Task: estimate the r2SCAN result for Ru₂PtAl₃ [P4/mmm].
Answer: average volume per atom 13.5 Å3/atom

Task: estimate the MACE-MPA-0 (machine-learned potential) result for Ni3Pd3InSn [Pm].
Answer: average volume per atom 14.8 Å3/atom

Q: What does PBEsol give for RbK₂Ag₃C₆ [C2/m]?
A: The average volume per atom is 24.1 Å3/atom.

Q: What does PET-OMat-S (machine-learned potential) give for In₄AsSb₃ [C2/m]?
A: The average volume per atom is 27.5 Å3/atom.

Q: What does PBEsol give for SrScPd₂Al [I4̄m2]?
A: The average volume per atom is 21.2 Å3/atom.

Task: estimate the PBEsol result for SmCuSb₂ [P4/nmm].
Answer: average volume per atom 22.9 Å3/atom

Task: estimate the MACE-MPA-0 (machine-learned potential) result for Ti₄InSbN₂ [P6̄m2].
Answer: average volume per atom 14.5 Å3/atom

Task: estimate the r2SCAN result for Sc4TiAs5 [I4/m].
Answer: average volume per atom 19.7 Å3/atom

Q: What does PBEsol give for Nb₃MoCN₂ [Immm]?
A: The average volume per atom is 11.6 Å3/atom.

Task: estimate the PBEsol result for Ta₃Nb₅Pb [Imm2].
Answer: average volume per atom 18.3 Å3/atom

Q: What does HSE06 give for Ti₂TaMoC₃ [P1̄]?
A: The average volume per atom is 11.6 Å3/atom.

Task: estimate the r2SCAN result for Mg₃BeC₂ [Pn3̄m].
Answer: average volume per atom 11.8 Å3/atom